Calculated properties

[DFT-r2SCAN] A15 Mo3Ir, lead atom occupying an iridium lattice site, 25% Pb substitution: D(E) averaged from about 0.4 eV below to about 0.4 eV above E_F = 0.864 states/eV per atom
[DFT-HSE06] La8Bi3Te4Se (No. 166), tungsten atom occupying a bismuth lattice site, 1 out of 6: D(E) averaged from about 0.4 eV below to about 0.4 eV above E_F = 0.384 states/eV per atom
[DFT-HSE06] V3CoNi2Si3 (P3m1): D(E) averaged from about 0.4 eV below to about 0.4 eV above E_F = 0.451 states/eV per atom
[optB86b-vdW] YScAlIn3Te6 (No. 5): D(E) averaged from about 0.4 eV below to about 0.4 eV above E_F = 0.220 states/eV per atom
[DFT-HSE06] HfTiIr2Co2Zn2 (P-4m2), neutral Zn-on-Hf antisite, 32-atom cell (remark: doubtful: the average over energy may be far from the value at the Fermi level itself, and can even change the other way): D(E) averaged from about 0.4 eV below to about 0.4 eV above E_F = 0.175 states/eV per atom
[DFT-r2SCAN] SrLaAuIn (No. 216): D(E) averaged from about 0.4 eV below to about 0.4 eV above E_F = 0.628 states/eV per atom
[DFT-HSE06] NbWCr2 (P4/mmm): D(E) averaged from about 0.4 eV below to about 0.4 eV above E_F = 0.534 states/eV per atom
[DFT-PBEsol] Ta3Nb3W2C4 (No. 156), lead atom occupying a tantalum lattice site (site 2 of 3), 1 out of 12: D(E) averaged from about 0.4 eV below to about 0.4 eV above E_F = 0.382 states/eV per atom
[rVV10] YSb4Te7 (No. 164): D(E) averaged from about 0.4 eV below to about 0.4 eV above E_F = 0.430 states/eV per atom
[DFT (LDA)] FeZn2Al6 (P31m): D(E) averaged from about 0.4 eV below to about 0.4 eV above E_F = 0.426 states/eV per atom
[vdW-DF3-opt1] Ca2PtNiN (No. 123): D(E) averaged from about 0.4 eV below to about 0.4 eV above E_F = 0.387 states/eV per atom
[rMS-RPBEl] Mg4Rh5Zn (No. 123), neutral zinc vacancy, 40-atom host supercell: D(E) averaged from about 0.4 eV below to about 0.4 eV above E_F = 0.815 states/eV per atom
[DFT-HSE06] Ca2MgPt4Si3 (No. 115), indium atom occupying a silicon lattice site (4-fold site), 1 out of 12: D(E) averaged from about 0.4 eV below to about 0.4 eV above E_F = 0.376 states/eV per atom
[HISS] ScNi4Ga (No. 65), neutral gallium-on-scandium antisite defect, 36-atom host supercell: D(E) averaged from about 0.4 eV below to about 0.4 eV above E_F = 0.373 states/eV per atom
[HISS] TaNbNi (No. 69): D(E) averaged from about 0.4 eV below to about 0.4 eV above E_F = 0.689 states/eV per atom
[mBEEF] Ta2Ru (No. 164), hafnium atom occupying a tantalum lattice site (next to 5 Ru and 3 Ta), 1 out of 24: D(E) averaged from about 0.4 eV below to about 0.4 eV above E_F = 0.450 states/eV per atom
[DFT (LDA)] NiCuAl4 (No. 164), neutral aluminum vacancy (12-fold site), 24-atom host supercell: D(E) averaged from about 0.4 eV below to about 0.4 eV above E_F = 0.396 states/eV per atom
[optB88-vdW] WMo2Pt (No. 38), tantalum atom occupying a molybdenum lattice site (site 2 of 3), 1 out of 16: D(E) averaged from about 0.4 eV below to about 0.4 eV above E_F = 0.856 states/eV per atom
[TM] Ta5NbRh2 (P-4m2), Ti substituting for Nb, 1 in 4: D(E) averaged from about 0.4 eV below to about 0.4 eV above E_F = 0.667 states/eV per atom
[DFT (LDA)] La8AgGa2 (P-1), neutral La vacancy (8-fold site), 33-atom cell: D(E) averaged from about 0.4 eV below to about 0.4 eV above E_F = 1.103 states/eV per atom
[DFT (LDA)] LaZn5Ga7 (C2), neutral O interstitial, 26-atom cell: D(E) averaged from about 0.4 eV below to about 0.4 eV above E_F = 0.354 states/eV per atom
[DFT-r2SCAN] Ca2AuCuP2 (No. 187), mercury atom occupying a gold lattice site, 1 out of 4: D(E) averaged from about 0.4 eV below to about 0.4 eV above E_F = 0.297 states/eV per atom
[r2SCAN+SOC] SrCa2Zn2Si2 (R-3m), neutral Ca interstitial, 28-atom cell: D(E) averaged from about 0.4 eV below to about 0.4 eV above E_F = 0.399 states/eV per atom
[LDA (VWN)] Ti2FeAl3 (P63/mmc): D(E) averaged from about 0.4 eV below to about 0.4 eV above E_F = 1.051 states/eV per atom, maximum site-projected spin moment = 0.000 Bohr magnetons